First-principles data

With r2SCAN+U, we obtain for rhombohedral O12 Rb1 Ti2 V3 (R3̄c) a volume of 15 Å³/atom.

With HSEsol, we obtain for cubic Ga4 Ge1 Se4 (Pa3̄) a volume of 23 Å³/atom.